{"compound": "NbRhCoGa", "space_group": "F4̄3m, cubic", "system": "(110) surface, film thickness 6.4 Å", "method": "BEEF-vdW", "electronic density of states near the Fermi level (within about 0.2 eV) [states/eV per atom]": 0.785, "highest spin moment of any atom [μB]": 0.002}
{"compound": "WCoGe2Si2", "space_group": "P4/mmm", "system": "neutral W-on-Ge antisite, 24-atom cell, from the pure elements", "method": "rMS-RPBEl", "remark": "doubtful: it includes the strain energy of another functional's geometry", "formation enthalpy [eV]": 1.57}
{"compound": "ordered In₀.₅Ga₀.₅Se", "space_group": "C2/m, monoclinic", "system": "2D sheet, 2 layers thick", "method": "rev-vdW-DF2", "ionisation energy [eV]": 5.77}
{"compound": "La3Rh2InGa2", "space_group": "Amm2", "method": "HSEsol", "calculated band gap [eV]": 0.00}
{"compound": "Hg₂Zn₂Se₃Te", "space_group": "P4̄m2, tetragonal", "system": "neutral zinc-on-selenium antisite defect (next to 4 Zn), simulation box of 32 atoms", "method": "r2SCAN", "remark": "doubtful: the moment doesn't fit the electron count, so bands are partly filled on this k-mesh", "cell spin magnetic moment [μB]": 0.889, "highest spin moment of any atom [μB]": 0.116}
{"compound": "MnAl₂", "space_group": "Fddd, orthorhombic", "method": "PBEsol+DMFT", "highest long-lived on-site d-electron moment in the paramagnetic (PM) phase [μB]": 1.417, "largest instantaneous d-shell magnetic moment [μB]": 2.383}
{"compound": "CoAlF₆", "space_group": "R3̄, rhombohedral", "system": "(101̄0) surface, film thickness 4.3 Å", "method": "PET-OMat-S (machine-learned potential)", "remark": "doubtful: the cells may differ in a second way, such as a distortion that only some of them made, so their differences needn't come from the stated change", "surface energy γ [J m-2]": 0.34}
{"compound": "NiWP₂", "space_group": "P6₃/mmc, hexagonal", "system": "(101̄0) surface, film thickness 11.5 Å", "method": "HSE06", "electronic density of states near the Fermi level (within about 0.2 eV) [states/eV per atom]": 0.344}
{"compound": "Ru₂PtAg", "space_group": "R3m, rhombohedral", "method": "r2SCAN", "volume per atom [Å3/atom]": 14.9}
{"compound": "Sr₂CuO₂ClBr", "space_group": "I4mm, tetragonal", "method": "PBEsol", "enthalpy of formation [eV atom⁻¹]": -2.11}
{"compound": "BaFe2Si2", "space_group": "I4/mmm", "system": "(101) surface, 3.8 Å film", "method": "r2SCAN", "remark": "doubtful", "work function φ [eV]": 4.61}
{"compound": "MoPt₂Si₂Ge", "system": "slab cut parallel to the (010) plane, thickness ≈ 9 Å, indices referred to the ordered cell, Sn substituted for the outermost Si", "method": "PBEsol", "work function φ [eV]": 4.44}
{"compound": "Ti3Ir2CuGaAl2", "space_group": "Amm2", "system": "(010) surface, 18.6 Å film", "method": "r2SCAN+SOC", "work function φ [eV]": 4.43}
{"compound": "SrMgZnGa₂", "space_group": "I4̄m2, tetragonal", "system": "(100) surface, film thickness 6.5 Å", "method": "optB88-vdW", "remark": "doubtful: it includes the strain energy of another functional's geometry", "surface energy γ [J m-2]": 1.11}
{"compound": "Y₂Ir₃PtSi₄", "space_group": "P4̄m2, tetragonal", "system": "neutral yttrium vacancy, simulation box of 30 atoms", "method": "r2SCAN+D3(BJ)", "electronic density of states near the Fermi level (within about 0.4 eV) [states/eV per atom]": 0.450}
{"compound": "Ta₃Ir", "space_group": "Pm3̄n, cubic", "method": "PET-OMat-S (machine-learned potential)", "volume per atom [Å3/atom]": 17.3}